First-principles data

According to PBE0-D3(BJ), the gas-phase reaction HfCl3(NEtMe) → HfCl3(NHMe) + C2H4 has a transition-state imaginary wavenumber (magnitude) of 826 cm⁻¹, a C-H distance of the breaking bond at the TS of 1.826 Å, a N-C distance of the breaking bond at the TS of 1.608 Å and a r‡(N···H), forming of 1.113 Å.

According to hybrid DFT (HSE06), W_In + H near the interface of amorphous Al2O3 on amorphous In3GaZn2O8 (within non-crystalline In3GaZn2O8, 6.5 Å from interface no. 1) (remark: one site in one model; shallow levels aren't counted) has a stable charge state at the VBM of amorphous In3GaZn2O8 of 4 e and a thermodynamically stable charge state for EF at the a-In3GaZn2O8 CBM of 3 e.

According to ωB97X-D3(BJ), gaseous GeH3(NH2) (name: aminogermane) has a maximum H–Ge–N valence angle of 114 degrees.

According to r2SCAN-D4//ωB97X-D3(BJ), the gas-phase dissociative ionization e⁻ + GeCl(OEt) → Ge(OEt) + Cl⁺ + 2 e⁻ (remark: not checked against measurements) has a reaction threshold energy from thermochemistry at 0 K of 17.36 eV.